Calculated properties

Calculations on Ag$_{3}$Cs$_{2}$BH$_{4}$ (P3m1, trigonal) with r2SCAN+rVV10 yield a heat of formation of -0.24 eV per atom.